Computed values

crystal; functional; remark; reaction energy (each species adsorbed separately) [eV]
splitting of chemisorbed AlH2F into adsorbed AlHF and a hydrogen adatom on Al-terminated Al3Ti(110); r2SCAN+rVV10//rev-vdW-DF2; this method puts whole depositions too far uphill; 0.04